{"formula": "LuNiP2", "sg": "P4/nmm", "xc": "optB86b-vdW", "DOS near EF (about ±0.2 eV) [states/eV per atom]": 0.711}
{"formula": "CeCoGeH", "sg": "P4/nmm", "case": "(110) biaxial strain, ε = -1.6%", "xc": "PBEsol", "remark": "doubtful: the average over energy may be far from the value at the Fermi level itself, and can even change the other way", "DOS near EF (about ±0.2 eV) [states/eV per atom]": 1.204}
{"formula": "Rh4Ni", "sg": "R-3m", "xc": "r2SCAN", "DOS near EF (about ±0.2 eV) [states/eV per atom]": 1.242, "near-EF spin polarization [%]": -11.92, "highest spin magnetic moment among all atomic sites [μB]": 0.811}
{"formula": "BaNiPb3", "sg": "I4mm", "case": "lattice fixed to that of BaPdPb3", "xc": "PBEsol", "DOS near EF (about ±0.2 eV) [states/eV per atom]": 0.396, "Hill shear modulus [GPa]": 19.66, "aggregate Young's modulus Y (VRH) [GPa]": 50.46, "stiffness matrix element C11 [GPa]": 66.78, "stiffness matrix element C12 [GPa]": 28.55, "stiffness matrix element C13 [GPa]": 24.01}
{"formula": "TaMoCo5Cu", "sg": "P4/mmm", "xc": "LDA", "DOS near EF (about ±0.2 eV) [states/eV per atom]": 0.621, "highest spin magnetic moment among all atomic sites [μB]": 0.000}
{"formula": "Ga2AlBP3Sb", "sg": "P3m1", "xc": "PBEsol", "DOS near EF (about ±0.2 eV) [states/eV per atom]": 0.155}
{"formula": "C3Si7", "sg": "Cm", "case": "(001) biaxial strain, ε = +0.8%", "xc": "v2-sregTM", "DOS near EF (about ±0.2 eV) [states/eV per atom]": 0.100}
{"formula": "Bi2FeScO6", "sg": "P4/mmm", "case": "lattice fixed to that of Bi2FeAlO6", "xc": "PBEsol", "DOS near EF (about ±0.2 eV) [states/eV per atom]": 0.375, "near-EF spin polarization [%]": -72.60, "highest spin magnetic moment among all atomic sites [μB]": 1.190}
{"formula": "CaIr2In2", "sg": "I4/mmm", "xc": "WC", "DOS near EF (about ±0.2 eV) [states/eV per atom]": 0.454}
{"formula": "Y2W", "sg": "I4/mmm", "xc": "r2SCAN", "DOS near EF (about ±0.2 eV) [states/eV per atom]": 1.451, "average electron speed at the Fermi level [10⁵ m/s]": 3.386}
{"formula": "1T-VSe2", "sg": "P-3m1", "case": "at 1.5 GPa", "xc": "rVV10", "DOS near EF (about ±0.2 eV) [states/eV per atom]": 0.546, "average electron speed at the Fermi level [10⁵ m/s]": 3.060, "near-EF spin polarization [%]": 1.41, "highest spin magnetic moment among all atomic sites [μB]": 0.761}
{"formula": "FeCoPt2Ni2", "sg": "P-6m2", "case": "at 2 GPa", "xc": "r2SCAN", "DOS near EF (about ±0.2 eV) [states/eV per atom]": 0.651, "near-EF spin polarization [%]": -56.88, "highest spin magnetic moment among all atomic sites [μB]": 3.221}
{"formula": "Y4As3Bi", "sg": "Cmmm", "case": "lattice fixed to that of Y4Sb3Bi", "xc": "r2SCAN+rVV10", "DOS near EF (about ±0.2 eV) [states/eV per atom]": 0.074}
{"formula": "FeNi2Ga", "sg": "P4/mmm", "case": "pressurized to 7.5 GPa", "xc": "HSE06", "DOS near EF (about ±0.2 eV) [states/eV per atom]": 0.224, "near-EF spin polarization [%]": 10.75, "highest spin magnetic moment among all atomic sites [μB]": 3.163}
{"formula": "Cu2InSn", "sg": "Cmmm", "xc": "LDA (VWN)", "DOS near EF (about ±0.2 eV) [states/eV per atom]": 0.339, "average electron speed at the Fermi level [10⁵ m/s]": 10.60}
{"formula": "Ba3BiAs4", "sg": "Immm", "case": "uniaxially strained by +2.25% along [001], zero transverse strain", "xc": "r2SCAN+SOC", "remark": "doubtful", "DOS near EF (about ±0.2 eV) [states/eV per atom]": 0.382}
{"formula": "Ni4AuIn", "sg": "C2/m", "case": "pressurized to 5 GPa", "xc": "BEEF-vdW", "DOS near EF (about ±0.2 eV) [states/eV per atom]": 1.268}
{"formula": "Ba2CaNbSe6", "sg": "C2/m", "xc": "vdW-DF", "DOS near EF (about ±0.2 eV) [states/eV per atom]": 0.458}
{"formula": "Zr3Mo3Ge2Si", "sg": "P-62m", "case": "on the lattice of Zr3Ru3Ge2Si", "xc": "PBEsol", "DOS near EF (about ±0.2 eV) [states/eV per atom]": 1.005}
{"formula": "La4SnTeSe2", "sg": "I4/mmm", "xc": "PBEsol", "DOS near EF (about ±0.2 eV) [states/eV per atom]": 0.457}
{"formula": "Ru4PtGa5", "sg": "P4/mmm", "xc": "r2SCAN+SOC", "DOS near EF (about ±0.2 eV) [states/eV per atom]": 0.646}
{"formula": "CuAlO2", "sg": "R3m", "xc": "vdW-DF2", "remark": "doubtful: it relaxed to a cell whose proportions differ from the given one's by over 8%", "DOS near EF (about ±0.2 eV) [states/eV per atom]": 0.554, "average electron speed at the Fermi level [10⁵ m/s]": 0.908}
{"formula": "Sc3BiO", "sg": "Pm-3m", "xc": "WC", "DOS near EF (about ±0.2 eV) [states/eV per atom]": 1.162}
{"formula": "Sr2InBi5", "sg": "Cmmm", "case": "+6.75% shear strain between [100] and [010]", "xc": "r2SCAN+SOC", "remark": "doubtful", "DOS near EF (about ±0.2 eV) [states/eV per atom]": 0.558}
{"formula": "TaSbRh6", "sg": "P4/mmm", "case": "-3.6% uniaxial deformation along [110]", "xc": "r2SCAN+D3(BJ)-ATM+SOC", "DOS near EF (about ±0.2 eV) [states/eV per atom]": 0.585}
{"formula": "BaCaTaNbO6", "sg": "F-43m", "case": "+2% uniaxial deformation along [001]", "xc": "PBEsol", "DOS near EF (about ±0.2 eV) [states/eV per atom]": 0.256, "E(ε) − E(0) [meV/atom]": 5.056, "tension-positive uniaxial stress [GPa]": 6.112}
{"formula": "HgMnSSe", "sg": "Cm", "case": "lattice fixed to that of HgZnSSe", "xc": "N12", "DOS near EF (about ±0.2 eV) [states/eV per atom]": 0.119, "near-EF spin polarization [%]": -36.89, "highest spin magnetic moment among all atomic sites [μB]": 4.229}
{"formula": "Nb3Ru4In", "sg": "R-3m", "case": "(0001) biaxial strain, ε = -1.5%", "xc": "PBEsol", "DOS near EF (about ±0.2 eV) [states/eV per atom]": 0.988, "E(ε) − E(0) [meV/atom]": 8.132, "average in-plane stress (σxx + σyy)/2 (tensile > 0) [GPa]": -5.722}
{"formula": "MgMnAu2", "sg": "Fm-3m", "xc": "LDA", "DOS near EF (about ±0.2 eV) [states/eV per atom]": 0.490, "average electron speed at the Fermi level [10⁵ m/s]": 7.156, "near-EF spin polarization [%]": -36.91, "highest spin magnetic moment among all atomic sites [μB]": 3.703}
{"formula": "RaSr2RhO5", "sg": "Immm", "xc": "PBEsol", "remark": "doubtful: the average over energy may be far from the value at the Fermi level itself, and can even change the other way", "DOS near EF (about ±0.2 eV) [states/eV per atom]": 0.491}
{"formula": "AuCu2GaS4", "sg": "I-42m", "case": "(001) biaxial strain, ε = -1%", "xc": "r2SCAN", "DOS near EF (about ±0.2 eV) [states/eV per atom]": 0.644, "E(ε) − E(0) [meV/atom]": 0.691, "average in-plane stress (σxx + σyy)/2 (tensile > 0) [GPa]": -0.653}
{"formula": "HfTiF6", "sg": "Fm-3m", "xc": "LDA", "DOS near EF (about ±0.2 eV) [states/eV per atom]": 0.703, "near-EF spin polarization [%]": 99.98, "highest spin magnetic moment among all atomic sites [μB]": 1.375}